First-principles data

PBE gives KLiPt<sub>3</sub> (P-6m2) a largest atom-resolved magnetic moment of 0.20 μ_B, a magnetisation μ<sub>0M</sub> of 0.07 T, an absolute spin polarisation at the Fermi level of 57 % and a ferromagnetic stabilization energy relative to the lowest competing magnetic order of 4 meV per magnetic atom.
r2SCAN gives Cr3Re2C3 (P-6m2) a largest atom-resolved magnetic moment of 0.94 μ_B, a magnetisation μ<sub>0M</sub> of 0.00 T, an absolute spin polarisation at the Fermi level of 0.0 % and a ferromagnetic stabilization energy relative to the lowest competing magnetic order of -21 meV per magnetic atom.
r2SCAN gives KMnFeTe3 (Cmcm) a largest atom-resolved magnetic moment of 4.31 μ_B, a magnetisation μ<sub>0M</sub> of 0.00 T, an absolute spin polarisation at the Fermi level of 0.0 % and a ferromagnetic stabilization energy relative to the lowest competing magnetic order of -219 meV per magnetic atom.
r2SCAN predicts that NaFe<sub>2</sub>Pd<sub>6</sub> (C2/m) has a largest atom-resolved magnetic moment of 3.44 μ_B, a magnetisation μ<sub>0M</sub> of 0.70 T, an absolute spin polarisation at the Fermi level of 54 % and a ferromagnetic stabilization energy relative to the lowest competing magnetic order of 11.4 meV per magnetic atom.